Calculated properties

Ti2VMoN2 (Imm2, orthorhombic), under uniaxial strain of +2% in the [010] direction, other dimensions fixed by PBEsol => density of states within about 0.2 eV of the Fermi energy 0.721 states/eV per atom, total energy per atom referenced to zero strain 6.311 meV atom⁻¹, σ (uniaxial, tension positive) 8.718 GPa
GaSb (I-4m2) by r2SCAN => density of states within about 0.2 eV of the Fermi energy 0.354 states/eV per atom, avg. Fermi velocity v_F 12.83 10⁵ m/s
Sn2SSe2Te (P3m1, trigonal) by LDA => density of states within about 0.2 eV of the Fermi energy 0.467 states/eV per atom
B2NAs (P-6m2, hexagonal), same cell size and shape as B2NP by rev-vdW-DF2 => density of states within about 0.2 eV of the Fermi energy 0.010 states/eV per atom